DFT results

At the HISS level, an O vacancy near the interface of Al2O3 on As-terminated In0.5Ga0.5As(001) (1.8 Å into the amorphous Al2O3 from interface 1, the upper As-terminated (001) face of In0.5Ga0.5As against Al2O3, at a site bonded to 4 Al) (remark: one site in one model; one charge is only metastable; the carrier is trapped on other atoms nearby; the same calculation in HSE06 missed its lab check) shows an E(+1/0) − E$_{V}$, with E$_{V}$ of In$_{0.5}$Ga$_{0.5}$As of -0.17 eV.
According to HSE06 hybrid DFT, LuPdGe (Imm2) (r2SCAN structure, axes a < c < b) has a ρ₀λ product along a (constant mean free path approximation) of 16.0 ×10⁻¹⁶ Ω m², a b-axis ρ₀λ figure of merit in the constant-mean-free-path approximation of 47.9 ×10⁻¹⁶ Ω m², a ρλ along the c axis at constant λ of 37.9 ×10⁻¹⁶ Ω m² and a resistivity times electron mean free path (same λ for all states, from the directional mean of the conductivity) of 27.3 ×10⁻¹⁶ Ω m².
According to LAK on r²SCAN geometries, an O atom (bonded to 2 In, 1 Ga and 1 Zn at 1.94 to 2.42 Å) in amorphous In-Ga-Zn oxide (In:Ga:Zn = 2:1:3) (defect-free, quenched sample 4) (remark: such values missed their lab check; a learned potential made the glass) has a ¹⁷O QCC (C_Q) of 1.91 MHz.
According to r²SCAN ΔSCF on r²SCAN+rVV10 geometries, an O atom (in CH3O3S; bonded to S; accepting an H bond from O; one of 2 alike) of the adsorbed product of the step OH* + MeSO3H → O3SMe* + H2O on hydroxylated rutile SnO2(110), with 4.7 terminal OH and 4.7 bridging OH per nm² (coverage 0.78 per nm²) (remark: its lab check passed, but had no case like this; the product may have lower forms) has an O 1s binding energy (referenced to the vacuum level of the adsorbate-free surface, calibrated to one measured line) of 537.03 eV, an O 1s relative binding energy (substrate line set to zero) of 1.03 eV, an O 1s initial-state shift vs. the substrate line of -0.48 eV and a final-state (screening) contribution to the O 1s binding energy shift from the substrate line of 1.51 eV.
At the LAK on r²SCAN geometries level, a Ga atom (neighbours O at 1.82, 1.85, 1.85 and 1.92 Å; nearest metal In at 3.01 Å; 4.56 Å from the defect) at an O vacancy with one H 2.4 Å away (charge 0; as H on metal; the missing O was bonded to 2 In, 1 Ga and 1 Zn; the metals nearest to the vacant site are In at 2.0 Å, In at 2.1 Å, Ga at 2.2 Å, Zn at 2.5 Å and Zn at 3.6 Å) in In-Ga-Zn oxide (amorphous, 1:3:2 metal atomic ratio) (remark: a learned potential made the glass; this form is never the stable one in HSE06) shows an integrated s spin density within the atom's PAW sphere of 0.007 electrons, a p component of the local spin magnetization in the PAW sphere of 0.008 electrons and a d component of the site-projected spin magnetisation (PAW sphere) of 0.001 electrons.
According to r2SCAN meta-GGA, an O atom (bonded to 4 In; 3.68 Å from the defect) at interstitial H (charge +1; as a hydroxyl; nearest metals Zn at 2.3 Å, Zn at 2.4 Å, In at 2.7 Å, Zn at 2.9 Å and In at 2.9 Å) in amorphous In-Zn-O with In:Zn = 2:1 (remark: not checked against measurements; a learned potential made the glass; without the cell's charged background, about 0.2 eV higher per unit of positive charge; with the core hole its sign may differ) has an initial-state O 1s core-level shift (CLS) from the mean O binding energy in the defect-free film of 0.37 eV and an initial-state oxygen 1s core-electron binding energy minus that of the same atom without the defect of 0.10 eV.
According to r2SCAN meta-GGA, B migration by the interstitial mechanism in RuO2 (P42/mnm) (at the highest saddle for diffusion along [001], B next to 4 O) (remark: run without spin, though r2SCAN would give the crystal moments) has a d$_{min}$(B-O) of 1.44 angstrom, a distance from B to the nearest ideal O lattice site of 1.72 angstrom and a B hop length of 1.03 angstrom.
At the rev-vdW-DF2 level, a 6-atom Zn cluster on bare GaN(10-10) (unreacted with the surface) (remark: the same calculation in r2SCAN+rVV10 missed its lab check; a larger cell may hold a lower, longer shape) shows an energy change on going from the flat-lying to the heaped or upright form of 0.32 eV.
According to r²SCAN+rVV10, one NH3 molecule in amorphous SiOₓ with x = 1.75 (modelled as Si40O70) (at one cell's bottleneck, in a ring of 8 Si and 8 O atoms, centred 2.12 Å from the nearest atom of the undisturbed glass, closest contact H to O 2.26 Å, at the transition state) (remark: the glass is a bond-switching model) has an ω$_{harm}$ of the guest (7th highest mode, fixed host) of 520 cm⁻¹, an ω$_{harm}$ of the guest (8th highest mode, fixed host) of 430 cm⁻¹, an ω$_{harm}$ of the guest (9th highest mode, fixed host) of 340 cm⁻¹, an ω$_{harm}$ of the guest (10th highest mode, fixed host) of 220 cm⁻¹ and an ω$_{harm}$ of the guest (11th highest mode, fixed host) of 170 cm⁻¹.
At the PBEsol ΔSCF on r²SCAN+rVV10 geometries level, a surface As atom (bonded to 2 Ga and In, and to Cl of the adsorbate; 0.6 Å below the adsorbate-free surface's top heavy atom) beside reacted Cl2 (split into Cl (on In) and Cl (on As)) on bare In0.5Ga0.5As(110) (coverage 0.69 per nm²) (remark: its lab check passed, but had no case like this; the alloy is an ordered stand-in; other products may be lower) shows an As 3d5/2 relative binding energy (substrate line set to zero) of 1.08 eV.
According to HSE06 hybrid DFT, gallium on the silicon site near the interface of SiO$_{2}$ on polar-face Al$_{0.25}$Ga$_{0.75}$N (3.7 Å deep in a-SiO$_{2}$ beyond interface no. 1 (metal-polar Al$_{0.25}$Ga$_{0.75}$N(0001)), site bound to 4 O) (remark: one site in one model; shallow levels aren't counted) has a q (E$_{VBM}$ ≤ E$_{F}$ ≤ E$_{CBM}$, Al$_{0.25}$Ga$_{0.75}$N) of -1 e.
According to r²SCAN+rVV10, the reaction PH3(g) → PH2* + H* (dissociative adsorption; PH2 goes to the In atom and H to the As atom) at two bonded surface atoms (bare In and bare As) on clean (110)-oriented InAs surface (periodic surface cell, 1.57 nm²) (remark: not checked against measurements) has a reactant adsorption energy (negative if bound) of -0.70 eV and a reaction energy from separated reactants to product of -0.47 eV.